## Ti$_{3}$Nb$_{2}$VN$_{6}$ [Pmm2], Nb-site W (site 1 of 2), 1 in 8
HSE06 results
net magnetic moment of the simulation cell (spin only): 6.583 μ_B
largest single-site spin moment (m$_{max}$): 1.855 μ_B

## ordered CdSe$_{0.75}$Te$_{0.25}$ [Amm2], neutral vacancy on the Cd sublattice (next to 4 Se), 32-atom cell
DD-r2SCANH results
remark: doubtful
net magnetic moment of the simulation cell (spin only): 0.000 μ_B

## ilmenite CdSnO$_{3}$ [R$\bar{3}$], Sn-site Rh, 1 in 8
BEEF-vdW results
net magnetic moment of the simulation cell (spin only): 0.999 μ_B
largest single-site spin moment (m$_{max}$): 0.579 μ_B

## stannite Cu$_{2}$HgGeS$_{4}$, Ge-site vanadium, 1 in 4
GGA-PBEsol results
remark: doubtful: the moment doesn't fit the electron count, so bands are partly filled on this k-mesh
net magnetic moment of the simulation cell (spin only): 0.776 μ_B
largest single-site spin moment (m$_{max}$): 0.793 μ_B

## alpha-NiMoO$_{4}$, Mo-site Nb (site 1 of 2), 1 in 4
LDA+U+SOC results
net magnetic moment of the simulation cell (spin only): 6.976 μ_B
largest single-site spin moment (m$_{max}$): 1.740 μ_B
largest magnitude of the atomic orbital moment μ$_{L}$: 0.240 μ_B

## ZrTi$_{2}$TaN$_{4}$ [P2/m], Ta-site vanadium, 1 in 4
HSEsol results
remark: doubtful
net magnetic moment of the simulation cell (spin only): 1.926 μ_B

## YVO4 [I41/amd], Pt substituting for Y, 1 in 6
LDA results
net magnetic moment of the simulation cell (spin only): 1 μ_B
largest single-site spin moment (m$_{max}$): 0.522 μ_B

## Li$_{3}$LuBr$_{6}$ [C2], neutral vacancy on the Br sublattice (site 2 of 3), 30-atom cell
r²SCAN results
net magnetic moment of the simulation cell (spin only): 1 μ_B
largest single-site spin moment (m$_{max}$): 0.170 μ_B

## CaSc$_{4}$NiO$_{8}$ [R3m], O-site Cl (next to 1 Ni and 3 Sc), 1 in 16
vdW-DF-cx results
net magnetic moment of the simulation cell (spin only): 3 μ_B
largest single-site spin moment (m$_{max}$): 1.500 μ_B

## SrNi$_{4}$O$_{8}$ [R$\bar{3}$m], Ni-site Mg (site 1 of 2), 25% Mg
HSE06 results
net magnetic moment of the simulation cell (spin only): 0.000 μ_B
largest single-site spin moment (m$_{max}$): 0.000 μ_B

## alpha-quartz GeO$_{2}$, Ge-site Cd, 11.1% Cd
rVV10 results
net magnetic moment of the simulation cell (spin only): 2 μ_B
largest single-site spin moment (m$_{max}$): 0.555 μ_B

## Sc2Se3 [C2/c], Ti substituting for Sc (site 1 of 2), 1 in 12
DD-r2SCANH results
net magnetic moment of the simulation cell (spin only): 1 μ_B
largest single-site spin moment (m$_{max}$): 0.862 μ_B